Compound; Symmetry; Method; Result
C11H18N2Sn; P-1; r²SCAN+rVV10; "modulus of rigidity (G) 5.9 GPa; Young's modulus E 15.2 GPa; Poisson's ratio 0.29; crystallographic density D_x 1.75 g/cm3; B 11.9 GPa; A^U 2.1"
hexagonal Ca3La3B5O15; P6_3mc; DFT-r2SCAN; energy separation between the two highest valence bands 0.10 eV
hexagonal Zr2NiZn3 intermetallic; P6_3/mmc; DFT-r2SCAN; volume 15.8 A^3/atom
trigonal indium hafnium tantalum oxide (InHfTaO6); P-31c; r²SCAN+SOC; "SOC-induced valence-band spin splitting 0.00 meV; linear-in-k valence-band spin-splitting parameter 0.00 eV Å; conduction-band spin splitting Δ_c 0.00 meV; spin-splitting coefficient α_CB 0.00 eV Å"
tetragonal La2PdZn3Al4 intermetallic; P-4m2; DFT-r2SCAN; "magnitude of the Pd quadrupole coupling constant 51.7 MHz; highest nuclear quadrupole resonance frequency of palladium 15.5 MHz"
rhombohedral MoGa12Al6 intermetallic; R-3; DFT-r2SCAN; "width of the hyperbolic frequency range 0.00 eV; avg. Im ε_inter for λ from 800 to 2500 nm 74"
cubic ZrMnRh2 intermetallic; Fm-3m; DFT-r2SCAN; "spontaneous magnetization 0.90 T; electron spin polarisation at ε_F 10 %"
monoclinic RhLa4PSe2; P2/m; r²SCAN+rVV10; electronic DOS at the Fermi energy 0.83 per eV per atom